Calculated properties

SnPb3S3Se (Pmmm) by r2SCAN (remark: doubtful: the cell and its end members may not have kept one structure) → alloy formation enthalpy from the Pmmm parent compounds Pb4S3Se and Sn4S3Se 5.100 meV atom⁻¹